tetragonal Cu$_{6}$TaNbTe$_{8}$ [P$\bar{4}$m2, tetragonal], wavelength: 270 by HSE06 with independent particles => linear absorption coefficient at a wavelength of 270 nm from HSE06 hybrid-functional bands 84.47 per μm, HSE06 high-frequency dielectric constant in the independent-particle approximation 8.91
tetragonal CuMnBr$_{4}$ [I$\bar{4}$, tetragonal], wavelength: 270 by HSE06 with independent particles => linear absorption coefficient at a wavelength of 270 nm from HSE06 hybrid-functional bands 3.205 per μm, HSE06 high-frequency dielectric constant in the independent-particle approximation 3.74